PCl3 adsorbed on bare monoclinic HfO2(-111), coverage 0.76 per nm², intact by r²SCAN+rVV10 (remark: not checked against measurements; at best metastable, as a reacted form is lower in r2SCAN+rVV10) → E_ad (negative values indicate attraction to the surface) -1.12 eV
AlN (aluminum nitride), aluminum-on-nitrogen antisite, N↑ − N↓ equivalent to 1 μB at q = +3 and 0 μB at q = +2, higher-lying local minimum at q = +2 by HSE06 (remark: one charge is never the lowest (negative U); such values missed their lab check) → energy released on relaxing charge state +3 from the equilibrium geometry of charge state +2 to its own 0.83 eV, HR factor, q = +3, starting at the q = +2 geometry 17, effective phonon energy ħΩ in charge state +3, along the +3/+2 configuration coordinate 42 meV, energy released on relaxing charge state +2 from the equilibrium geometry of charge state +3 to its own 0.85 eV, HR factor, q = +2, starting at the q = +3 geometry 17, effective phonon energy ħΩ in charge state +2, along the +3/+2 configuration coordinate 43 meV
hydroxylated wurtzite ZnO(0001) surface with 5.6 OH per nm² in bridge sites, surface O atom (bonded to H and Zn; accepting an H bond from O; 0.7 Å above the adsorbate-free surface's top heavy atom) beside intact adsorbed H2S, surface coverage 0.92 nm⁻² by PBEsol ΔSCF on r²SCAN+rVV10 geometries (remark: its lab check passed, but had no case like this; the slab has an unscreened polarization field; the slab's own field lowers the top's lines by roughly 0.2 eV against the substrate's; at best metastable, as a reacted form is lower; a bond of the surface opens) → BE(O 1s) relative to E_vac of the surface prior to adsorption (single-line experimental calibration) 533.92 eV, O 1s binding energy shift relative to the substrate peak 0.40 eV
O vacancy near the interface of SiO2 on Si-strained Si0.75Ge0.25(001), 0.1 Å into the amorphous SiO2 from interface 1, total charge +1, reaction: Si-H-Si → Si-Si + H on a nearby anion by HSE06 (remark: one path at one site in one model; not checked against measurements) → reaction energy 0.72 eV